Calculated properties

## intermetallic V5Cr4Au (P4/mmm)
DFT-r2SCAN results
reflectance at 450 nm: 59 %
reflectance at 550 nm: 55 %
reflectance at 633 nm: 50 %
reflectance at 650 nm: 50 %

## RuRh6Ga (P4/mmm)
DFT-r2SCAN results
volume-specific absorption cross-section σ_abs/V of a small sphere in H₂O (400–700 nm): 7.5 μm²/μm³
volume-specific absorption cross-section σ_abs/V of a small sphere in H₂O (700–1350 nm): 1.7 μm²/μm³

## L11 CoPt (R-3m)
DFT-r2SCAN results
ε2^inter(0.5 eV): 64
ε2^inter(0.75 eV): 37
ε2^inter(1 eV): 31
ε2^inter(1.25 eV): 38
ε2^inter(1.5 eV): 39
ε2^inter(2 eV): 27

## Pu7AsBr12 (R-3)
r2SCAN+U results
average Bader volume per Pu atom: 24.4 Å^3
average Bader volume per As atom: 33.5 Å^3
average Bader volume per Br atom: 41.4 Å^3

## C5H6N2NiO6 (P-1)
r2SCAN+U+rVV10 results
principal component of the electric field gradient at the nickel site: -3.08 ×10²¹ V/m²
Ni quadrupolar asymmetry parameter ηQ: 0.86
magnitude of e²qQ/h at the Ni site: 12.0 MHz
highest zero-field quadrupole resonance frequency of the Ni nuclei: 6.72 MHz

## La4ReBr5 (lanthanum rhenium bromide) (C2/m)
r2SCAN+rVV10 results
average Bader volume per La atom: 24.5 Å^3
average Bader volume per Re atom: 35.3 Å^3
average Bader volume per Br atom: 40.4 Å^3

## Ca2Zn5Si (calcium zinc silicide) (Cmcm)
DFT-r2SCAN results
ρλ figure of merit along the worst transport axis: 22.6 ×10⁻¹⁶ Ω m²

## intermetallic Mg3Sn5 (Cmmm)
DFT-r2SCAN results
5s-projected electron count per Sn site in the occupied bands: 1.7
centroid of the occupied Sn 5s PDOS (EF = 0): -6.94 eV
5p-projected electron count per Sn site in the occupied bands: 2.9
centroid of the occupied Sn 5p PDOS (EF = 0): -3.01 eV

## Eu3Ga8 (Immm)
DFT-r2SCAN results
remark: metallic, and in good metals electrons carry most of the heat
bulk/shear modulus ratio: 1.54
compressional wave velocity: 3.87 km s⁻¹
transverse elastic wave velocity vt: 2.28 km s⁻¹
Debye sound velocity vD: 2.53 km s⁻¹
Debye temperature θD: 269 K
κL,min: 0.60 W/(m·K)

## TiPd12In3 (P4/mmm)
DFT-r2SCAN results
5p-projected electron count per In site in the occupied bands: 1.9
centroid of the occupied In 5p PDOS (EF = 0): -3.62 eV

## intermetallic Rh3Sn (I4/mmm)
DFT-r2SCAN results
ε2^inter(0.5 eV): 64
ε2^inter(0.75 eV): 45
ε2^inter(1 eV): 41
ε2^inter(1.25 eV): 47
ε2^inter(1.5 eV): 43
ε2^inter(2 eV): 36

## Ca2Cu3ZnAs4 (calcium copper zinc arsenide) (P-4m2)
DFT-r2SCAN results
average net Bader charge per Ca atom: 1.45 e
average net Bader charge per Cu atom: 0.04 e
average net Bader charge per Zn atom: 0.48 e
average net Bader charge per As atom: -0.87 e